With LAK + defect scattering theory, we obtain for Va_Zr in Zr3Al in Pm-3m, no. 221 (remark: not checked against measurements) a specific residual resistivity (dilute limit) of 32.4 μΩ cm per at.%.